Calculated properties

* Al1 N1 O1 Zn1 (Pca2₁): r2SCAN theoretical E_g (direct) 2.74 eV
* Pt3 Se4 (R3̄m): r2SCAN+D4 bulk modulus B_0 64 GPa
* Al2 O6 Sr3 (I4/mmm): r2SCAN+rVV10 ΔE_f -3.2 eV atom⁻¹; vs measured: Al2 O6 Sr3 (Pa-3): formation enthalpy = -3544.7 kJ/mol (298 K)
* C2 Mo1 Y1 (Pnma), (100) face: r2SCAN surface formation energy 2.1 J m⁻²
* TiO₂(B), (110) face: r2SCAN surface formation energy 0.8 J m⁻²; vs measured: TiO2 (rutile, P42/mnm): mean surface energy = 2.2 J/m² (calorimetry)
* Ge2 Ni1 Pd1 (P2₁/m): r2SCAN theoretical bandgap energy 0.0 eV
* C2 Fe1 N2 S2 (C2/m), (001) face: r2SCAN IP 5.2 eV
* Cs2SiSe4 (C2/m): r2SCAN G 7 GPa, tensile modulus 18 GPa
* Cs1 S2 Sb1 (P2₁/c): r2SCAN bulk modulus B_0 15 GPa
* Cs1 In3 Pb1 (Cmcm): r2SCAN crystallographic density D_x 6.65 g/cm^3, decomposition energy ΔE_d (compound minus competing phases) 16 meV per atom, cohesive energy 2.37 eV atom⁻¹, N(E_F) 0.34 per eV per atom
* Ba2 Mn2 O1 Sb2 (P6₃/mmc): r2SCAN+rVV10 ΔE_f -1.4 eV atom⁻¹
* löllingite (FeAs₂): r2SCAN ion-clamped dielectric constant (r²SCAN) 21.76
* Ge3 Si3 U2 (Pmmm): r2SCAN crystallographic density D_x 9.18 g/cm^3, decomposition energy ΔE_d (compound minus competing phases) 38 meV per atom, cohesive energy 4.85 eV atom⁻¹, N(E_F) 0.60 per eV per atom
* Ti2Ge3 (Cmce), (021) surface: r2SCAN work function 4.1 eV
* C15 HfW2 (Fd-3m): Eliashberg theory (on r2SCAN's linear response, with PBEsol's spin-orbit correction) Sommerfeld constant from r2SCAN with any spin-orbit coupling correction included 3.08 mJ/(mol K²), superconducting transition temperature from anisotropic Eliashberg theory in r2SCAN, including any correction for spin-orbit coupling 0.0 K, λ 0.19, superconducting T_c within the isotropic approximation to Eliashberg theory 0.0 K, λ⟨ω²⟩ (r2SCAN, with any SOC correction) 66 meV², Allen-Dynes logarithmic average frequency ω_ln (r2SCAN, any SOC correction included) 17.4 meV
* LiP (P21/c), (10-1) surface: r2SCAN surface formation energy 0.4 J m⁻²